| formula | system | functional | remark | bare-substrate work function [eV] |
|---|---|---|---|---|
| bare Pt(111) | ordered monolayer of the carboxylic acid C12H24O2 (R-COOH → RCOO* + ½ H2, R = undecyl), 4.28 molecules per nm², 2 per cell | optB88-vdW on rev-vdW-DF2 geometries | not checked against measurements; noisy by about 0.05 eV | 6.00 |
| clean gold (111) surface | ordered monolayer of the sulfonic acid C10H5F17O3S (R-SO3H → RSO3* + ½ H2, R = 1H,1H,2H,2H-perfluorodecyl), 2.29 molecules/nm², 1 per cell | optB88-vdW on rev-vdW-DF2 geometries | not checked against measurements; noisy by about 0.05 eV; without the herringbone reconstruction | 5.47 |
| uncoated θ-TaN(0001) whose outermost layer is Ta | ordered monolayer of the phosphonic acid C12H27O3P (R-PO(OH)2 → RPO3H* + ½ H2, R = dodecyl), 3.36 molecules/nm², 1 per cell | optB88-vdW on rev-vdW-DF2 geometries | not checked against measurements; noisy by about 0.05 eV | 5.26 |
| bare Ti(0001) | ordered monolayer of the phosphonic acid C10H6F17O3P (R-PO(OH)2 → RPO3H* + ½ H2, R = 1H,1H,2H,2H-perfluorodecyl), 2.69 molecules per nm², 1 per cell | r2SCAN+rVV10 on rev-vdW-DF2 geometries | not checked against measurements; r2SCAN+rVV10's magnetism here may be an artefact | 4.62 |
| clean silver (111) surface | ordered monolayer of the phosphonic acid C2H7O3P (R-PO(OH)2 → RPO3H* + ½ H2, R = ethyl), 4.63 molecules/nm², 1 per cell | optB88-vdW on rev-vdW-DF2 geometries | not checked against measurements; noisy by about 0.05 eV | 4.77 |
| bare Cu(110) | ordered monolayer of the thiol C4H10S (R-SH → RS* + ½ H2, R = butyl), 3.72 molecules per nm², 1 per cell | BEEF-vdW on rev-vdW-DF2 geometries | not checked against measurements | 4.66 |
| clean NiAl(110) surface | ordered monolayer of the phosphonic acid C12H24F3O3P (R-PO(OH)2 → RPO3H* + ½ H2, R = 12,12,12-trifluorododecyl), 4.33 molecules/nm², 1 per cell | optB88-vdW on rev-vdW-DF2 geometries | not checked against measurements; noisy by about 0.05 eV | 4.92 |
| bare TiN(100) | ordered monolayer of the phosphonic acid C12H24F3O3P (R-PO(OH)2 → RPO3H* + ½ H2, R = 12,12,12-trifluorododecyl), 4.48 molecules per nm², 2 per cell | optB88-vdW on rev-vdW-DF2 geometries | not checked against measurements; noisy by about 0.05 eV | 3.18 |